Computed values

crystal & symmetry & case & functional & remark & result \\
\hline
MoSeTe & P$\bar{6}$m2, no. 187 & Sb incorporated on the Te sublattice (Sb$_\text{Te}$), sublattice concentration 1/8 & rVV10 & doubtful: the moment doesn't fit the electron count, so bands are partly filled on this k-mesh & total spin magnetic moment of the cell 0.750 Bohr magnetons; highest spin magnetic moment among all atomic sites 0.095 Bohr magnetons \\
InGa2N3 & P3m1 & neutral Ga vacancy (site 4 of 4), 36-atom cell & PBE & doubtful: the moment doesn't fit the electron count, so bands are partly filled on this k-mesh & total spin magnetic moment of the cell 2.859 Bohr magnetons; highest spin magnetic moment among all atomic sites 0.444 Bohr magnetons \\
Sc$_{2}$GaAlO$_{6}$ & R3, no. 146 & Pb incorporated on the Al sublattice (Pb$_\text{Al}$), sublattice concentration 1/4 & PBEsol & - & total spin magnetic moment of the cell 0.998 Bohr magnetons; highest spin magnetic moment among all atomic sites 0.244 Bohr magnetons \\
Ge2SSe & - & Sb substituting for S (site 1 of 2) in a sheet, 12.5% Sb & HSEsol & doubtful & total spin magnetic moment of the cell 1 Bohr magnetons \\
α-PbO & P4/nmm & Ga substituting for Pb, 1 in 16 & r2SCAN & - & total spin magnetic moment of the cell 1 Bohr magnetons; highest spin magnetic moment among all atomic sites 0.245 Bohr magnetons \\
In2Ga2Al3Sb7 & Cm & neutral In vacancy (site 1 of 2), 42-atom cell & r2SCAN & - & total spin magnetic moment of the cell 0.925 Bohr magnetons; highest spin magnetic moment among all atomic sites 0.173 Bohr magnetons \\
YZnGaO$_{4}$ & R3m, no. 160 & Ag incorporated on the Zn sublattice (Ag$_\text{Zn}$), sublattice concentration 1/4 & PBEsol & - & total spin magnetic moment of the cell 1 Bohr magnetons; highest spin magnetic moment among all atomic sites 0.386 Bohr magnetons \\
SnGe2Si3N8 & Pm & Bi substituting for Si (site 1 of 3), 1 in 6 & r²SCAN+rVV10 & doubtful & total spin magnetic moment of the cell 0.500 Bohr magnetons; highest spin magnetic moment among all atomic sites 0.098 Bohr magnetons \\
Hf$_{2}$TiVO$_{8}$ & P1, no. 1 & neutral missing O atom (Va$_\text{O}$) (next to 2 Hf and 1 V), periodic cell with 36 atoms & r²SCAN+D3(BJ) & - & total spin magnetic moment of the cell 3 Bohr magnetons; highest spin magnetic moment among all atomic sites 1.092 Bohr magnetons \\
CdI2-type iron dibromide & P$\bar{3}$m1, no. 164 & Ag incorporated on the Fe sublattice (Ag$_\text{Fe}$), Ag doping level: 11.1% & vdW-DF & - & total spin magnetic moment of the cell 33 Bohr magnetons; highest spin magnetic moment among all atomic sites 3.535 Bohr magnetons \\
ZnCdC2O6 & R-3 & neutral C vacancy, 40-atom cell & LDA & - & total spin magnetic moment of the cell 4 Bohr magnetons; highest spin magnetic moment among all atomic sites 1.154 Bohr magnetons \\
lithium hexafluoroniobate & R$\bar{3}$, no. 148 & neutral interstitial Cu (Cu$_\text{i}$), biaxial ε$_{∥}$ = -2% in (0001) ({111} in cubic indices), 32 atoms/cell & r2SCAN & - & total spin magnetic moment of the cell 1 Bohr magnetons; highest spin magnetic moment among all atomic sites 0.224 Bohr magnetons \\